Crystal  Symmetry  System  Method  Result
ZrS2I2  -  point defect Cl_I in a sheet, 1 in every 12 substituted  HSE06  lattice parameter a 7.289 Å; cell parameter along the b axis 12.36 Å; thickness between the outermost atoms 3.991 Å; ⟨d⟩ from the doped site to its 2 NNs 2.626 Å; relative change in area per atom -1.451 %
ZnAg2SiTe4  I-42m, #121  point defect B_Si, 1 in every 5 substituted  r²SCAN  lattice parameter a 6.019 Å; lattice constant c 12.95 Å; ⟨d⟩ from the doped site to its 4 NNs 2.309 Å; change in cell volume per atom -2.096 %